Simulation summary

We ran r²SCAN+rVV10 on the reaction Si(nPr)(OMe)3 → Si(nPr)(OMe)2* + OMe* (Si(nPr)(OMe)3 = trimethoxy(propyl)silane) on Cu2O(100) model of the Cu native oxide, with 5.6 bridging OH sites per nm² (1.43 nm² cell) (remark: not checked against measurements; a product has no bond to the surface, and might desorb) and found that its reaction energy from the separated reactants to the adsorbed products, with the surface annealed is -1.23 eV. When the reaction C5H7O2* + H2O → Hacac + OH* at a full inhibitor layer of acetylacetone (enol) (bound by Hacac + OH* → C5H7O2* + H2O; 2.8 per nm²) on native cobalt oxide, modelled as wurtzite CoO(0001) with 5.7 bridging OH/nm² (1.40 nm² cell) is calculated with optB88-vdW//r²SCAN+rVV10 (remark: r2SCAN+rVV10 missed its lab check on layers' densities and losses; a higher saddle may lie on the way; a lower path may exist; includes a rearrangement of the surface; the saddle may be that of another motion; this method nearly closes the oxide's gap), the ΔE‡ (from the adsorbed state) is 1.60 eV. When the aqueous cleavage of the Si-O bond of Si(OSiH3)2(SiH3)-OSiH3 (a cluster model of silicon's native oxide) by HF2⁻ (3 further explicit waters, etchant at 1 mol/L, associative path) is calculated with ωB97M-V/C-PCM//B3LYP-D4 (remark: this method missed its lab check), the free energy of the pre-reaction complex with respect to the isolated reactants at 25 °C is 41.6 kJ/mol, the G(TS1) − G(separated reactants) for Si–F formation at 25 °C is 44.2 kJ/mol, the ΔG(separated reactants → intermediate adduct) at 25 °C is 35.2 kJ/mol, the Gibbs free energy of TS2 (Si–O bond cleavage with H transfer) relative to the separated reactants at 25 °C is 57.3 kJ/mol and the G(product complex) − G(separated reactants) at 25 °C is 15.4 kJ/mol. We ran r²SCAN+rVV10 on a C atom (bonded to 3 H and C) of intact adsorbed acetic acid on bare Mo(110) (coverage 0.89 per nm²) and found that its minimum bond distance r_min(C–H) is 1.09 Å, its longest C–H bond is 1.10 Å, its bond length d(C-C) is 1.50 Å and its perpendicular height above the outermost heavy atom of the adsorbate-free substrate is 3.4 Å. When Ta(NH3)F5 adsorbed on (10-11)-oriented ε-TaN terminated by nitrogen atoms is calculated with RPBE//rev-vdW-DF2 (remark: the same calculation in rev-vdW-DF2 missed its lab check; some starts fell apart, so it may be short-lived), the ΔE_form (ref. Ta(s), HF(g), NH3(g), H2(g)) is -7.97 eV. When I4/mmm Pt2Si(112) with a flat, clean surface (primitive surface cell) is calculated with r²SCAN, the Δd_12/d_12 is -3.0 %. We ran transition-state theory on PBE0-D3(BJ) on r²SCAN+rVV10 geometries on one HCl molecule in hydrogenated amorphous carbon with 36 atomic percent hydrogen (simulated as C96H54) (remark: not checked against measurements; the glass is a bond-switching model; may hold only below about 10^4 Pa; for the intact gas, which may also react with the glass; uncertain by an order of magnitude or more; a real film may be far more permeable; in some cells a lower path may be missing) and found that its log10 permeability in mol/(m s Pa) at 25 °C (dilute-gas limit, median of 5 cells) is -52.5. When an In atom (neighbours O at 2.15, 2.17, 2.27 and 2.37 Å; nearest metal Zn at 2.95 Å; 2.23 Å from the defect) with the most spin in its sphere at an O vacancy holding one H (charge 0; as H on metal; the missing O was bonded to 2 In, 1 Ga and 1 Zn; nearest metals Ga at 2.1 Å, In at 2.2 Å, Zn at 2.3 Å, In at 2.3 Å and Zn at 3.3 Å) in amorphous InGaZnO4 is calculated with r²SCAN (remark: not checked against measurements; a learned potential made the glass; the structure isn't a minimum in HSE06; it may ionize in a larger cell; this method's Ga and In couplings were 30 to 70% too small in two measured radicals; the isotropic part lacks core polarization; this form is never the stable one in HSE06), the ¹¹⁵In hyperfine tensor average (A_xx + A_yy + A_zz)/3 is 6574 MHz, the principal ¹¹⁵In hyperfine coupling constant of least magnitude is 6499 MHz, the ¹¹⁵In hyperfine coupling tensor principal component (intermediate in magnitude) is 6501 MHz and the largest-magnitude principal value of the ¹¹⁵In hyperfine tensor is 6722 MHz. When the sublimation Ga2(C2H7N2)2(Me)4(s) → Ga2(C2H7N2)2(Me)4(g) (C2H7N2 has SMILES CN(C)[NH-]) (molecular crystal, space group P-1, 1 formula unit per primitive cell) is calculated with rev-vdW-DF2 (remark: this method missed its lab check on differences between like compounds; this functional's sublimation energies depend on the pseudopotentials), the energy of sublimation in the static-lattice approximation is 99.9 kJ/mol, the enthalpy of sublimation at 298 K is 94.4 kJ/mol, the cohesive energy of the crystal relative to unrelaxed molecules is 104.1 kJ/mol and the intramolecular energy change on going from the crystal conformation to the relaxed gas-phase conformation is -4.2 kJ/mol. We ran r²SCAN+rVV10 on a C atom (bonded to H, O and C, and to Ti of the surface) of intact adsorbed butanal on clean (100) surface of TiN (coverage 0.86 per nm²) and found that its C-H bond distance is 1.11 Å, its C-O bond distance is 1.43 Å, its bond length d(C-C) is 1.52 Å, its adsorbate–substrate bond distance d(C–Ti) is 2.26 Å and its perpendicular height above the outermost heavy atom of the adsorbate-free substrate is 2.1 Å. We ran PBEsol on a substitutional cobalt impurity in face-centered cubic iridium (remark: it may have changed its form; this method missed its lab check) and found that its ΔE_f at -2% biaxial strain in the (111) plane is -282 meV and its ΔE_f at +2% biaxial strain in the (111) plane is 179 meV. When the reaction Al* + 3 F* + 3 H2(g) → Al vacancy + AlH3(g) + 3 HF(g) at a top Al atom (originally bonded to 2 O and 2 F) on amorphous Al2O3 with 7.2 F/nm² (1.11 nm² cell) is calculated with r²SCAN+rVV10 (remark: this method missed its lab check on which materials etch; one patch of a glass that a learned potential made; the surface is metastable, as it has a lower form), the overall ΔE per removed atom is 8.67 eV.